First-principles data

Task: estimate the HISS result for an O vacancy with added H near the interface of amorphous Al2O3 on amorphous In3GaZn2O8 (0.6 Å into the amorphous In3GaZn2O8 from interface 2) (remark: one site in one model; the glass itself may hold the carrier; the passivant doesn't stay bonded at the defect; the same calculation in HSE06 missed its lab check).
Answer: (+3/+1) charge transition level above the a-In$_{3}$GaZn$_{2}$O$_{8}$ VBM 2.71 eV

Q: What does HSE give for extra O atom at an interstitial site near the amorphous HfO$_{2}$/amorphous In$_{3}$GaZn$_{2}$O$_{8}$ interface (d = 5.9 Å from interface 1 into a-HfO$_{2}$, first shell: 2 Hf / 1 O (charge +2), 3 Hf (charge -2)) (remark: one site in one model; one charge is only metastable; this method missed its lab check)?
A: The (+1/0) charge transition level above the a-In$_{3}$GaZn$_{2}$O$_{8}$ VBM is -1.47 eV, the E$_{C}$ − E$_{t}$ (+1/0, a-In$_{3}$GaZn$_{2}$O$_{8}$) is 3.73 eV, the (+1/0) charge transition level above the a-HfO$_{2}$ VBM is -1.00 eV and the E$_{C}$ − E$_{t}$ (+1/0, a-HfO$_{2}$) is 6.55 eV.